We ran rev-vdW-DF2 on adsorbed CH3C(O)CC(CH3)O on Al/Ni-terminated NiAl(110) and found that its nearest surface Al distance from adsorbate O is 1.84 Å, its nearest surface Ni distance from adsorbate C is 1.98 Å, its max. C-C bond length (adsorbate) is 1.51 Å and its intramolecular C–O bond length of the adsorbed species is 1.30 Å.
When SiO adspecies on the Al termination of Al3Ta(110) is calculated with rev-vdW-DF2, the nearest surface Al distance from adsorbate O is 1.89 Å, the nearest surface Al distance from adsorbate Si is 2.50 Å, the nearest surface Ta distance from adsorbate Si is 2.81 Å and the intramolecular O–Si bond length of the adsorbed species is 1.80 Å.
When acetylacetone (enol) adsorbed on amorphous Al2O3 with 7.2 F per nm² (not dissociated, surface concentration 0.90E14 cm-2) is calculated with r2SCAN+rVV10 (remark: one small patch, and a learned potential made the glass; the surface is metastable, as it has a lower form), the minimum O-Al distance between adsorbate O and surface Al is 1.81 Å, the O-H(ads)···F hydrogen bond length (shortest, H···F) is 1.47 Å, the largest change in O-H bond length on adsorption is -0.034 Å, the largest change in C-O bond length on adsorption is 0.024 Å and the maximum change in C–C bond length upon adsorption is -0.023 Å.
When dmap adsorbed on Al-terminated θ-CuAl2(001) precovered with 10.9 O per nm² (1.46 nm² cell, dmap: 1-dimethylamino-2-propoxide) is calculated with rev-vdW-DF2 (remark: the surface itself rearranges; the layer rearranges into a lower form than its reference; the layer has a lower arrangement that the search missed; may include a further rebuilding of the surface), the nearest surface Al distance from adsorbate O is 1.88 Å, the nearest surface Al distance from adsorbate N is 2.08 Å, the r(C–C) within the adsorbate is 1.52 Å, the intramolecular C–O bond length of the adsorbed species is 1.47 Å and the intramolecular C–N bond length of the adsorbed species is 1.49 Å.
When adsorbed OSiO on Al/Rh-terminated RhAl(110) is calculated with rev-vdW-DF2, the nearest surface Al distance from adsorbate O is 1.86 Å, the nearest surface Rh distance from adsorbate Si is 2.27 Å, the nearest surface Al distance from adsorbate Si is 2.59 Å and the intramolecular O–Si bond length of the adsorbed species is 1.61 Å.
We ran rev-vdW-DF2 on OH adsorbed on Al-terminated Al3Ti(110) and found that its nearest surface Al distance from adsorbate O is 1.91 Å and its intramolecular O–H bond length of the adsorbed species is 0.98 Å.
We ran vdW-DF2 on O3/RuAl(110), clean surface (coverage 1.00 per nm², reacted: split into 3 × O (on Al and Ru), 2 O-O bonds opened) and found that its minimum O-Al distance between adsorbate O and surface Al is 1.78 Å.
When methanol adsorbed on clean Al(111) (not dissociated, surface concentration 0.91E14 cm-2) is calculated with r2SCAN+rVV10, the minimum O-Al distance between adsorbate O and surface Al is 2.05 Å, the largest change in C-O bond length on adsorption is 0.029 Å, the largest change in O-H bond length on adsorption is 0.011 Å and the largest change in C-H bond length on adsorption is -0.006 Å.
We ran rev-vdW-DF2 on adsorbed O2 on Al/Co-terminated CoAl(110) (remark: some starts fell apart, so it may be short-lived) and found that its nearest surface Al distance from adsorbate O is 1.79 Å, its nearest surface Co distance from adsorbate O is 1.90 Å and its r(O–O) within the adsorbate is 1.54 Å.